First-principles data

formula, space group, system, theory, remark, result
"loss of one O atom from adsorbed CFO to the Ir(111) surface, leaving CF* and O*", -, -, harmonic transition-state theory on RPBE//rev-vdW-DF2, -, "lg(k_fwd/s⁻¹) at 200 °C -7.2; lg(k_fwd/s⁻¹) at 300 °C -3.7; lg(k_fwd/s⁻¹) at 400 °C -1.3; log10(k_rev/s⁻¹) at 300 °C, per site at unit coverages -2.1"
bare TiN(100), -, "reaction Ru(EtCp)2 → C14H17Ru* + H* (by C-H scission, on the surface's metal atoms; Ru(EtCp)2 = bis(ethylcyclopentadienyl)ruthenium) at a full inhibitor layer of benzotriazole (bound by benzotriazole → C6H4N3* + ½ H2; 5.0 per nm²), 1.78 nm² cell, gas at 10 Pa", transition-state theory on r2SCAN+rVV10, "not checked against measurements; from a constrained structure, not a true saddle; with estimated vibrations", Arrhenius parameter E_a for the rate constant from the adsorbed state at 250 °C 4.89 eV; base-10 logarithm of the Arrhenius A factor for reaction from the adsorbed precursor state in s⁻¹ at 250 °C 13.5; log10[k(250 °C)/s⁻¹] for the adsorbed precursor state reacting -33.6; log10 of the probability of reaction per gas-surface collision at 250 °C -46.4
amorphous HfO2 on amorphous InGaZnO4, -, "model's only O atom bonded to one Ga, one Hf and one In in the amorphous InGaZnO4 in a stack", PBEsol on HSE06 geometries, atoms' shifts narrowly missed their lab check; one small model of the interface, "O 1s binding energy shift in the initial-state approximation, relative to the average binding energy in the interior of the amorphous InGaZnO₄ -0.64 eV"
bare Mo(110), -, "reaction SiH3(NiPr2) → SiH2(NiPr2)* + H* (SiH3(NiPr2) = (diisopropylamino)silane) at a full inhibitor layer of (dimethylamino)trimethylsilane (bound by SiMe3(NMe2) → SiC5H14N* + ½ H2; 2.0 per nm²), 1.54 nm² cell", r2SCAN+rVV10, "not checked against measurements; other bonds change too; the inhibitors move aside, over an unknown barrier", "reaction energy with the products still adsorbed, referenced to the separated reactants -3.11 eV"
SiIOC(CH3)(CHC(CH3)(O)) adsorbed on Si-terminated MnP-type RhSi(011) (axes b < a < c), -, -, rev-vdW-DF2, this method missed its lab check, "formation energy relative to CH₄(g), H₂O(g), SiH₄(g), HI(g) and H₂(g) 1.01 eV"
a-InGaZnO₄, -, "O atom (bonded to 2 In and 2 Zn; 3.86 Å from the defect) at an O vacancy holding one H (charge -1; as H on metal; the missing O was bonded to 1 In, 1 Ga and 1 Zn; nearest metals Zn at 2.0 Å, In at 2.1 Å, Ga at 2.2 Å, Ga at 2.6 Å and Ga at 2.9 Å)", LAK on r2SCAN geometries, "such values missed their lab check; a learned potential made the glass; it may ionize in a larger cell; metals trap two of the electrons, and in HSE06 such forms are almost never as stable as charge +1", ¹⁷O C_Q -2.50 MHz
F–Si(100)(2×1) with one Si–F bond per dimer atom, -, "O atom (bonded to Mo) of intact adsorbed MoO2Cl2, coverage = 0.85/nm2", r2SCAN on r2SCAN+rVV10 geometries, "a bond of the surface opens; less sure, as electrons probably drifted into a level that the hole pulls down", q_Bader(O) with the core hole (hole charge included) -0.49 e; core-hole-induced increase in the adsorbate's Bader electron count (overestimates CT) 0.45
Ge(100) 2×1 with both atoms of every dimer bearing one Cl, -, "etch step Cl2(g) → Cl (on its neighbour Ge) + Cl (on the site's own Ge), with the surface's Ge-Ge (the named bond) parted (the first reaction of Cl2 near the Ge-Ge back bond of (*Ge)2GeCl2; once the site has reacted with 1 Cl2), periodic surface cell, 1.28 nm² in area", transition-state theory on HSE06-D3(BJ)//r2SCAN+rVV10, r2SCAN+rVV10 missed its lab check on barriers; another bond may react more easily; includes the strain of a crowded layer, log10 of the rate per empty site in s⁻¹ for gas-phase reactant at 1 Torr crossing the barrier at 25 °C -4.0; log10 of the rate per empty site in s⁻¹ for gas-phase reactant at 1 Torr crossing the barrier at 250 °C -1.1; log10 of the rate per empty site in s⁻¹ for gas-phase reactant at 1 Torr crossing the barrier at 600 °C 0.5; log10 of the rate constant (s⁻¹) from the adsorbed state at 25 °C 1.9; log10 of the rate constant (s⁻¹) from the adsorbed state at 250 °C 6.1
F on O's site in a stack of orthorhombic Hf0.5Zr0.5O2 between W(001) electrodes, -, "2.1 Å from the electrode's outer plane at interface 1, at a site bonded to 2 Hf + 1 W, 7.5×10¹³ per cm²", HSE06, one site in one model, "number of electrons donated to the metal gate by the defect, Bader partitioning 0.30; charge state of the F atom by Bader charge partitioning -0.84 e"
polar o-HfO₂ with 3.12% of the cations replaced by Ca and 1.56% of the O sites left vacant as compensation, -, "epitaxially strained to the (001) plane of the polar phase at +3% biaxial strain, in its own lowest-energy orientation, single Hf₃₁CaO₆₃ SQS", r2SCAN, not checked against measurements, calculated E_g (counting any defect levels) 4.27 eV
oxygen vacancy in 10:1:1 amorphous In-Ga-Zn oxide (In:Ga:Zn cation ratio), -, "Fermi level at the conduction band edge, relative to ½O₂", DD-PBE0, a learned potential made the glass; not checked against measurements, "sample-to-sample standard deviation of the lowest-energy-site formation energy, charge state +2 0.22 eV; sample-to-sample standard deviation of the lowest-energy-site formation energy, charge state 0 0.24 eV"
corundum (Al₂O₃), -, "oxygen-site carbon, charge +3, spin 1/2, about C1 symmetry, nucleus: O with 1 C at 1.43 Å and 3 Al at 1.95 to 2.07 Å, 1.43 Å from the atom with the most spin", HSE06, -, N_p↑ − N_p↓ in the atom's PAW sphere 0.045 electrons
amorphous In-Ga mixed oxide with a molar In-to-Ga ratio of 1:1, -, "O atom (bonded to 2 In and 1 Ga at 1.84 to 2.24 Å), defect-free quenched configuration #1", r2SCAN, such values missed their lab check; a learned potential made the glass, ¹⁷O C_Q 5.64 MHz; asymmetry parameter of the nuclear quadrupole interaction 0.57
5-atom tantalum cluster on the (0001) surface of ruthenium, -, "adsorption only, no surface reaction", RPBE, the same calculation in r2SCAN+rVV10 missed its lab check, energy of the heaped or upright form less the flat-lying form 1.20 eV
reaction Mo(N(CH3)2)4* → Mo(N(CH3)2)3* + N(CH3)2* on Si-terminated tetragonal MoSi2(112) precovered with 15.7 Si per nm², -, slab area 1.65 × 10⁻¹⁴ cm² per cell, rev-vdW-DF2, "the barrier may be too high, as the path starts above the reactants' lowest state; the search may have missed a lower arrangement of the layer; the layer is metastable", "r(Mo···N) of the scissile bond in the transition structure 3.59 angstrom; rigid-slab imaginary frequency at the first-order saddle point, given as a positive number 25 cm-1; net atomic Bader charges summed over the adsorbate in the transition state -0.81 e; ΔZPE‡ (forward) -0.04 eV"
"a-SiC:H (42 at.% H, Si₄₀C₄₄H₆₀)", -, "one H2O molecule, min.-energy site, 1 cell, d(center–nearest atom) = 2.52 Å in pristine glass, min. contact d(H···H) = 1.72 Å", rev-vdW-DF2 on r2SCAN+rVV10 geometries, not checked against measurements; the glass is a bond-switching model, "solution energy E_sol (gas-phase reference, negative = bound) -0.39 eV"
SiH₄ adsorbed on the hydroxylated (110) surface of rutile SnO₂ carrying 4.7 terminal and 4.7 bridging OH per nm², -, molecularly adsorbed at 0.78 per nm², r2SCAN+rVV10, -, "total Bader charge summed over the adsorbate atoms, net of nuclear charge 0.01 e; ΔE_vac on adsorption 0.06 eV"
HfHF + H⁻ channel of DEA to gaseous HfH₂F, -, -, ωB97M-V//ωB97X-D3(BJ), not checked against measurements; a structure keeps a stray imaginary mode; spin-contaminated, reaction threshold energy from thermochemistry at 0 K 2.40 eV
the gas-phase reaction MoF5(OtBu) → MoF5 + OtBu, -, -, PBE0-D3(BJ), not checked against measurements, "ΔH_diss(298 K) of the bond 269.2 kJ/mol; ΔS(298 K, 1 bar) for the reaction 183 J/(mol K)"
process MoCl(CO)₅(g) + e⁻ → Mo(CO)₅(g) + Cl⁺(g) + 2e⁻, -, -, r2SCAN-D4//ωB97X-D3(BJ), not checked against measurements, reaction threshold energy from thermochemistry at 0 K 15.60 eV
zinc-blende InP, -, "indium-site silicon complexed with a phosphorus antisite on the indium site, charge +1, Cs symmetry, atom: the defect's P, with 3 P as neighbours", r2SCAN, "the defect has a further local mode, which wasn't calculated; further local modes may be missing", largest wavenumber from the one-atom partial Hessian (rest of the lattice frozen) 290 cm-1; middle principal Einstein frequency of the atom with the rest of the lattice held fixed 284 cm-1; lowest vibrational wavenumber from the single-atom partial Hessian (all other atoms frozen) 243 cm-1
amorphous HfO₂ surface with an OH density of 6.7 nm⁻², -, "full inhibitor layer of iodoethane (bound by EtI → C2H5* + I*), surface cell area 1.19 nm², 1.7 molecules nm⁻²", r2SCAN+rVV10, one patch of a glass that a learned potential made, mean interatomic distance of the C-O bonds to the surface 1.45 angstrom; average Bader charge on each molecule's largest adsorbed fragment 0.57 e; change in the cell's dipole moment from the uninhibited surface (positive if its positive end points outward) -0.55 e Å
PH + Br⁻ channel of DEA to gaseous PHBr, -, -, CCSD(T)//ωB97X-D3(BJ), not checked against measurements, reaction threshold energy from thermochemistry at 0 K -0.63 eV
wurtzite ZnO alloyed with Mg at 33.3% of the cation sites, -, "(0001) film, -1% biaxial strain, Zn₃₂Mg₁₆O₄₈ SQS cell, homogeneous polarization switching via the h-BN-like structure", r2SCAN+rVV10, not checked against measurements, "transition-state energy for polarization switching, relative to the initial polar state 262.0 meV per formula unit; energy difference between the reversed and initial states at fixed dopant positions -0.1 meV per formula unit"
"amorphous Si₃N₄, surface groups: 4.3 NH₂/nm² + 4.3 NH/nm²", -, "tetraisopropoxohafnium adsorbed on a full inhibitor layer of acetylacetone (enol) (bound by Hacac + NH2* → C5H7O2* + NH3; 3.4 per nm²), 1.16 nm² of surface per supercell", rev-vdW-DF2//r2SCAN+rVV10, not checked against measurements; crowded by its periodic images; one patch of a glass that a learned potential made; the slab has a lower form, molecular adsorption energy (negative if bound) -1.18 eV
amorphous TiO2 with 4.1 OH per nm², -, "reaction [C5H13O2Si]* + Ru(tmm)(CO)3 → [C5H13O2Si]Ru(tmm)(CO)2* + CO (Ru(tmm)(CO)3 = tricarbonyl(trimethylenemethane)ruthenium) at a full inhibitor layer of trimethoxy(propyl)silane (bound by Si(nPr)(OMe)3 + H* → SiC5H13O2* + CH4O; 2.0 per nm²), 1.46 nm² cell, gas at 10 Pa", transition-state theory on r2SCAN+rVV10, not checked against measurements; one patch of a glass that a learned potential made; with estimated vibrations, "E_A (Arrhenius) for volatile product desorption at 250 °C 0.19 eV; log10 of the frequency factor for desorption of the gaseous product in s⁻¹ at 250 °C 14.3; lg(k_des/s⁻¹) for gaseous product desorption, T = 250 °C 12.5"
CaSi2, R-3m, Ca on Si's site paired with one Si vacancy, PBEsol, the same calculation in r2SCAN missed its lab check on diffusion in compounds, "effective energy of formation of the defect at 300 °C, stoichiometric crystal 3.05 eV"
H2O adsorbed on bare AlN(10-10), -, "coverage 1.08 per nm², reacted: split into OH (on Al) and H (on N), 1 O-H bond opened", HSE06-D3//r2SCAN+rVV10, not checked against measurements, reactive adsorption energy from the gas (negative if exothermic) -3.12 eV
"tetragonal (P42/nmc) ZrO₂ co-doped with Y on 3.12% and Ga on 3.12% of the cation sites, with compensating vacancies on 1.56% of the O sites", -, "stress-free, Zr₃₀YGaO₆₃ SQS supercell, one configuration", HSE06, not checked against measurements, calculated E_g (counting any defect levels) 5.68 eV
gas-phase reaction [Zn(CF3)2]2 → 2 Zn(CF3)2, -, -, a collision-limit estimate on r2SCAN-D4//PBE0-D3(BJ), not checked against measurements; the dimer is a loose pair; at the collision or kT/h limit, upper limit of log10 k∞ (k∞ in s⁻¹) at 300 °C 13.1
bare MgO(100), -, "Si atom (bonded to 4 Cl, and to O of the surface) of intact adsorbed SiCl4, coverage 0.71 per nm²", r2SCAN ΔSCF on r2SCAN+rVV10 geometries, not checked against measurements; a bond of the surface opens, "Si 2p3/2 XPS peak shift in binding energy, referenced to Si with 4 bonded Cl neighbours in SiCl₄ vapour -2.23 eV; initial-state term of ΔE_B(Si 2p3/2) relative to Si attached to 4 Cl in SiCl₄ gas -1.05 eV; final-state effect on the Si 2p3/2 core-electron binding energy shift from Si bonded to 4 Cl in gaseous SiCl₄ -1.18 eV"
gaseous Cu(acac)(CNMe)⁻, -, "doublet, anion of: (acetylacetonato)(methyl isocyanide)copper", ωB97X-D3(BJ), the ion is at best metastable, ZPE 4.277 eV